First-principles data

BaRh$_2$Ge$_2$ (101) surface (I4/mmm, #139), outermost layer a half-occupied layer of Ba, subsurface Rh | r²SCAN | shift of the outer Ba atoms toward the vacuum, relative to the slab midplane: -0.14 angstrom
δ-GaSe (0001) surface (P6$_3$mc, #186), outermost layer Se, subsurface Ga | r²SCAN+rVV10 | surface energy averaged over both terminations: 0.13 J m-2 | E$_{cleav}$: 16.0 meV Å⁻² | directionally averaged mean tensile surface stress f: 0.1 N/m